First-principles data

Q: What does r2SCAN give for the second configuration of the Σ9(114) grain boundary in molybdenum?
A: The grain boundary energy per unit area is 2.40 J/m^2, the excess volume is 0.0746 Å and the RA product is 0.978 fΩ m².